crystal; space group; method; result
MnAs2O4; P21; r2SCAN+U; net spin moment 0.00 μB/atom
rhombohedral CrRuBr3Cl3; R3, #146; r2SCAN+U; net spin moment 0.00 μB/atom
monoclinic Y8Co2Zn7; P2/m, #10; r2SCAN; volume per atom 21.7 Å^3/atom
Mn2Fe2Ir4B; P4/mmm; r2SCAN; formation energy from the elements -0.18 eV/atom